* reaction Cu(hfac)2* → Cu(hfac)* + hfac* on Al-terminated θ-CuAl2(001) precovered with 10.9 H per nm², 1.83 nm² cell, hfac: hexafluoroacetylacetonate: rev-vdW-DF2 (remark: this method missed its lab check on clean surfaces' barriers; the surface itself rearranges; the layer rearranges into a higher form than its reference, and a lower one may exist; it may split as it lands; the saddle has no imaginary mode on a rigid slab) transition-state energy relative to the adsorbed reactant 0.05 eV
* c-boron nitride, interstitial gold (Au_i) diffusion, path: the lowest for long-range travel, charge +1: HSE06 hybrid DFT (remark: not checked against measurements) migration barrier 3.76 eV, ΔV_m (> 0 if the migration barrier rises under compression) 2.5 Å^3, rate of change of the diffusion barrier with equibiaxial tensile strain in the (001) plane, lowest value over orientations -122 meV/%, dE_m/dε for in-plane biaxial strain, (001) plane (ε > 0 in tension, max. over orientations) -71 meV/%, (∂E_m/∂ε)_min over orientations, uniaxial stress along [110], tension positive -311 meV/%, max. dE_m/dε over orientations (uniaxial stress ∥ [110], tensile ε > 0) 239 meV/%
* substitutional nitrogen (N_O) with additional hydrogen near the a-SiO2/a-InGaZnO4 heterointerface, 3.0 angstroms inside the InGaZnO4 (amorphous) from interface 1: HISS (remark: one site in one model; one charge is only metastable; the glass itself may hold the carrier; the passivant doesn't stay bonded at the defect; includes a wider rearrangement of the stack; an unsure charge correction; its depth differs with its charge; the same calculation in HSE06 missed its lab check) E(+5/+4) − E_V, with E_V of amorphous InGaZnO4 3.60 eV
* a-SiO2 with 4.1 surface OH sites per nm², band of the symmetric Si-O stretch of O bonded to two Si (mixed with the Si-C stretch of CH2 bonded to C and Si; the lower in wavenumber of 2 such; one mode per cell) at the reacting site after the step O-H* + O-Si(nPr)Cl2* → (O)2Si(nPr)Cl* + HCl (earlier: Si(nPr)Cl3 binds at O-H and loses Cl as HCl), slab model with a cell area of 1.5 nm²: r²SCAN+rVV10 (remark: one small patch, and a learned potential made the glass; the product may have lower forms; less sure, as it couples to atoms that were held) relative contribution of the named vibration to the band 34 %
* regular N atom near the interface of nitrided SiO2 on the polar faces of 4H-SiC, 1.0 Å into the 4H-SiC from interface 2, the C face, (000-1), of 4H-SiC against nitrided SiO2, total charge +1, reaction: H in a bond of the channel → H on the interface's N: HISS + transition-state theory with a kT/h prefactor (remark: one path at one site in one model; not checked against measurements) base-10 logarithm of the reverse rate constant (s⁻¹) including zero-point energy at 125 °C 3.0, base-10 logarithm of the reverse rate constant (s⁻¹) including zero-point energy at 400 °C 7.3
* am-InGaZnO4, O atom (bonded to 3 In; 3.09 Å from the defect) at an O vacancy holding one H (charge -1; as H on metal; the missing O was bonded to 3 In and 1 Zn; nearest metals In at 1.7 Å, Zn at 1.7 Å, In at 2.1 Å, In at 2.5 Å and Ga at 3.6 Å): r2SCAN meta-GGA (remark: such values missed their lab check; a learned potential made the glass; it may ionize in a larger cell; metals trap two of the electrons, and in HSE06 such forms are almost never as stable as charge +1) C_Q(¹⁷O) 4.92 MHz, quadrupole asymmetry parameter η 0.48
* CHCCCC adsorbed on the Al/Ru termination of RuAl(110): rev-vdW-DF2 (remark: this method missed its lab check) formation energy with CH4(g) and H2(g) as reference states 7.15 eV
* the reaction CH3CH2OH* → CH2CH2OH* + H* on Ru(0001) precovered with 2.0 CH2CHCHCH2 per nm², 1.02 nm² cell: rev-vdW-DF2 (remark: this method missed its lab check on clean surfaces' barriers; any barrier to entering the layer is left out) transition-state energy referenced to the vapor-phase reactant 0.17 eV
* Si-substituted BP (F-43m, 1.56% Si occupancy on the P site, 6.7×10²⁰ cm⁻³), periodically repeated neutral dopants, lattice constants fixed at the undoped r2SCAN values, no SOC: LAK on r²SCAN geometries (remark: not checked against measurements) energy of the VBM above the Fermi level for the undoped host at the same hole concentration, assuming rigid bands 0.231 eV, rigid-band density of states at the Fermi level of the undoped host at the same hole concentration 4.5e+21 per eV per cm³
* borophosphosilicate glass with three B and two P to 14 Si (modelled as Si28B6P4O75), reaction P-O + CH3OH → P-OCH3 + H-O of one molecule with one P-O bond, at one 1.57 Å bond picked as typical, with the attacked P bonded to 4 O, and the leaving O to 1 P and 1 Si at an angle of 163° to the bond: transition-state theory on r²SCAN+rVV10 (remark: not checked against measurements; the glass is a bond-switching model; other bonds change too; the highest of 2 saddles; the H passes by way of another atom; rough, as the saddle's unstable mode wasn't resolved; a higher saddle may lie on the way; no tunnelling or back reaction) log10 of the pre-exponential factor in s⁻¹ at 25 °C, including the zero-point contribution 11.4, log10 of the pre-exponential factor in s⁻¹ at 400 °C, including the zero-point contribution 11.2, log10 of the pre-exponential factor in s⁻¹ at 900 °C, including the zero-point contribution 11.1
* boron arsenide [F-43m], O_As substitutional defect at a 90° Shockley partial with B core, Burgers vector 1/6⟨112⟩, line along ⟨110⟩, glide plane (111), core structure: glide set, with the double-period reconstruction, one defect per 13.5 Å of line: HSE06 on r²SCAN geometries (remark: the same calculation in r2SCAN missed its lab check in Si; includes the potential of a charged line, which depends on the cell; an electronic state is unsure) E_b to the dislocation (E_b > 0 attractive), E_F at midgap, q_core = +1, q_bulk = 0 2.16 eV, E_b to the dislocation (q = +1, E_b > 0 attractive) 2.64 eV
* bare Mo(110), C atom (bonded to 2 H, O and C; one of 3 alike) of intact adsorbed (3-aminopropyl)triethoxysilane, coverage 0.65 per nm²: RPBE ΔSCF on r²SCAN+rVV10 geometries (remark: its lab check passed, but had no case like this) E_B(C 1s) (E_F = 0, calibrated to one experimental line) 286.53 eV
* CH3C(O)2CHC(C)O* → CH3C(O)2CHCO* + C* on Rh(100): RPBE//rev-vdW-DF2 (remark: not checked against measurements) reaction energy at infinite separation of the adsorbed species -0.83 eV
* Si(100) p(2×2) with buckled dimers and no adsorbates, reaction SiH3(NiPr2) → SiH3* + NiPr2* (dissociative adsorption), computational cell spanning 1.18 nm^2: HSE06-D3(BJ)//r²SCAN+rVV10 (remark: r2SCAN+rVV10 missed its lab check on barriers; the path was followed in a higher electronic state) intrinsic activation energy (adsorbed state to transition state) 0.37 eV, relative energy of the TS (separated reactants = 0) -1.15 eV, reverse barrier height 1.32 eV, effective barrier (largest climb from any state to a later one along the reaction path) 0.37 eV
* reaction AlH3(N(CH3)3)* → AlH2(N(CH3)3)* + H* on Al/Ni-terminated NiAl(110) precovered with 3.0 (EtCp) per nm², periodic surface cell of 1.64 square nanometres: rev-vdW-DF2 transition-state Al–H bond length for the bond being broken 2.67 angstrom, ν_imag of the transition state (magnitude, slab frozen) 316 1/cm, q_ads(TS), net Bader charge 0.33 e, ΔZPE‡ (forward) -0.05 eV
* gaseous CoBr(CO)3, name: bromotricarbonylcobalt: CCSD(T)//ωB97X-D3(BJ) (remark: not checked against measurements; a large triples correction; a ground state's spin is unsure; spin-contaminated) adiabatic electron affinity 2.24 eV
* formation of SiF2(ONH2)(SiH3) and H2 from SiHF2(SiH3) and NH2OH in aqueous solution, 1 M in pure H2O, no dissociation, no explicit solvent waters: LC-ωPBE-D3(BJ)/SMD//B3LYP-D4 (remark: checked against only a few measurements) G(products) − G(reactants) at 25 °C -72.4 kJ/mol
* bare monoclinic HfO2(-111), etch step *HfF + HF(g) → *HfF-F + H (on 1 O), where F is shared with Hf (HF splitting its H-F bond; once the site has reacted with 1 HF), 1.31 nm² cell: r²SCAN+rVV10 (remark: the saddle covers only a later part of the step) r(Hf-F) at the TS, bond formed 2.70 angstrom, F-H separation at the saddle point (bond broken in the reaction) 1.91 angstrom, lower bound on ν‡, the imaginary frequency at the saddle point 85 1/cm
* rock-salt magnesium oxide, substitutional palladium impurity at the magnesium site, spin-polarized, total moment 0 μB at charge state +2 and 1 μB at charge state +1: HISS (remark: the carrier changes its orbital on the way; such barriers missed their lab check, and real ones can be far lower) E_b,p (classical, CC diagram, q = +1 before capture) 0.06 eV, activation barrier for capture of a hole at charge +1, Marcus model 0.04 eV
* C [Fd-3m], vacancy of C next to a vacancy of C, charge -1, spin 1/2, about Cs symmetry, nucleus: C with 4 C at 1.53 to 1.55 Å, 3.88 Å from the atom with the most spin, mean of 2 alike: r²SCAN on HSE06 geometries (remark: may be spin-contaminated; in a test radical the isotropic part was over 25% off the all-electron value) isotropic ¹³C hyperfine coupling constant -31.3 MHz, anisotropic ¹³C HFC A_aniso (A∥ = A_iso + 2A_aniso) -4.18 MHz
* amorphous In-Ga-Zn oxide (In:Ga:Zn = 1:4:1), Ga atom (neighbours O at 1.84, 1.88, 1.93, 1.94 and 2.17 Å; nearest metal Zn at 2.90 Å; 2.62 Å from the defect) at interstitial H (charge +1; as a hydroxyl; nearest metals Zn at 2.5 Å, Ga at 2.5 Å, Ga at 2.6 Å, Zn at 2.6 Å and Ga at 2.7 Å): LAK on r²SCAN geometries (remark: such values missed their lab check; a learned potential made the glass; the sign means little, as η is near 1) gallium-71 quadrupolar coupling C_Q -14.4 MHz, quadrupole asymmetry parameter η 1
* bixbyite yttrium oxide, defect pair of a substitutional germanium impurity at the yttrium site and a missing oxygen atom, charge 0, spin 1/2, on the Y site with 6 O at a mean 2.28 Å, about C1 symmetry, nucleus: Ge with 2 O at 1.92 Å, part of the defect and with the most spin: r²SCAN on HSE06 geometries (remark: this charge is never the stable one) ⁷³Ge quadrupolar coupling constant 31.4 MHz, local spin population from Voronoi analysis 0.383 electrons
* clean rutile GeO2 (110) surface, ordered monolayer of the amine C18H39N (R-NH2 → RNH2*, R = octadecyl): optB88-vdW on rev-vdW-DF2 geometries (remark: not checked against measurements; sensitive to the slab's thickness; a small difference, which magnifies errors; at one density or more, not every molecule is bonded to the surface) ΔE_rxn per additional molecule for a coverage change from 3.74 to 4.20 nm⁻² (exothermic if negative) -2.4 eV
* adsorbate-free hexagonal La2O3(0001), N atom (bonded to 2 C and Hf, and to La of the surface; one of 3 alike) of intact adsorbed HfCp(NMe2)3, coverage 0.83 × 10¹⁴ cm⁻²: PBEsol ΔSCF on r²SCAN+rVV10 geometries (remark: its lab check passed, but had no case like this; a little less sure, as it converged slowly) BE(N 1s) relative to E_vac of the surface prior to adsorption (single-line experimental calibration) 402.58 eV
* the reaction CHCHCC* → C2H2* + C2* on Co/Si-terminated CoSi2(110): optB88-vdW//rev-vdW-DF2 (remark: not checked against measurements) reaction energy at infinite separation of the adsorbed species 0.16 eV
* aqueous Sn–N bond cleavage by HF and H3O⁺ in the SnF3-NHSn(OH)3 cluster model of an oxidized tin nitride surface, 3 extra explicit H2O, [preassociated etchant] = 1 M, via initial coordination of the entering group to the metal: r²SCAN-D4/SMD//B3LYP-D4 (remark: this method missed its lab check; the change with temperature is unreliable; the metal has fewer neighbors than in many solids, so may react far more easily than its film; the metal may hold too few waters; ωB97M-V's barriers on metals are below measured ones; forms with a further bridge, which can be much lower, were left out) per-bond log10 TST rate (rate in s⁻¹) for 1 M preassociated etchant at T = 80 °C -0.4
* hexagonal gallium nitride, defect pair of a substitutional boron impurity at the gallium site and a substitutional iron impurity at the gallium site, charge -1, spin 2, about C1 symmetry, nucleus: Ga with 4 N at 1.91 to 2.00 Å, 3.09 Å from the atom with the most spin: DD-PBE0 on HSE06 geometries C_Q(⁶⁹Ga) -16.4 MHz, local spin population from Voronoi analysis 0.005 electrons
* 4H-silicon carbide, defect pair of a missing carbon atom and hydrogen at an interstitial site, at a hexagonal (h) C lattice site, total spin moment 0 μB in the +3 charge state and 1 μB in the +2 charge state, a metastable rather than ground state in the +3 charge state: DD-r²SCAN (remark: one charge is never the lowest (negative U); such values missed their lab check) vertical emission energy for radiative capture of an electron by the defect in charge state +3 1.79 eV, vertical defect-to-conduction-band transition energy, initial charge +2 3.24 eV, vertical luminescence energy for valence-band hole capture, initial defect charge +2 0.26 eV, Franck-Condon photoionization energy for hole release from charge +3 1.71 eV
* amorphous In-Ga-Zn oxide (In:Ga:Zn = 1:2:1), O atom (bonded to 1 In, 2 Ga and 1 Zn; 3.22 Å from the defect) at interstitial H (charge -1; as a hydroxyl; nearest metals Ga at 2.4 Å, Ga at 2.4 Å, In at 2.8 Å, Ga at 2.9 Å and Ga at 3.0 Å): r2SCAN meta-GGA (remark: such values missed their lab check; a learned potential made the glass; it may ionize in a larger cell; metals trap two of the electrons, and in HSE06 such forms are almost never as stable as charge +1; includes a lasting rearrangement of the glass) C_Q(¹⁷O) 2.15 MHz, quadrupole asymmetry parameter η 0.76
* BaF2 (111), reaction BaH* + F* + H2(g) → BaH2* + HF(g) at a top Ba atom (originally bonded to 7 F), in-plane supercell area: 1.48 nm2: ωB97M-V//r²SCAN+rVV10 (remark: not checked against measurements) ligand-uptake reaction energy 2.40 eV
* β-silicon nitride [P6_3/m], defect pair of a substitutional titanium impurity at the silicon site and hydrogen at an interstitial site, net magnetization 1 μB (q = 0), 0 μB (q = -1), metastable geometry for q = 0: HSE06 hybrid DFT (remark: a lower electronic state was found; such energies were too low in their lab check) vertical defect-to-conduction-band transition energy, initial charge -1 5.56 eV, vertical luminescence energy for valence-band hole capture, initial defect charge -1 0.20 eV
* short-circuited Ru(0001)/wurtzite Al0.67Sc0.33N(0001)/Ru(0001) capacitor, 8 cation planes thick, ordered alloy with zigzag chains of the rarer cation, hcp Ru strained to fit the film, abrupt single-domain model, polarized from bottom to top, with one N moved from the film's outermost layer into the electrode at the bottom interface, one per 83 Å², neutral cell: LDA on r²SCAN+rVV10 geometries (remark: not checked against measurements) total-energy change for uptake of that nitrogen atom by the electrode 2.73 eV